Simulation summary

According to HSE06, Nb4Mo3Co2 (space group P-3m1) (remark: doubtful: it includes the strain energy of another functional's geometry) has a formation energy of -0.1 eV/atom.

According to SevenNet-0 (machine-learned potential), Ti4S5Te3 (space group P3m1, trigonal) (remark: doubtful: it includes the strain energy of another functional's geometry) has a formation energy of -1.1 eV/atom.